Q: What does r2SCAN give for gold incorporated on the copper sublattice (Au_Cu) (11-fold site) in BaCu8P4 (space group P-1) (site fraction 1/16)?
A: The substitutional energy is 0.6 eV.

Q: What does MS-PBEl give for Al substituting for Ge in Ti3Ir2Ge3 (space group P-62m) (1 in 9) (remark: doubtful: it includes the strain energy of another functional's geometry)?
A: The substitutional energy is 0.1 eV.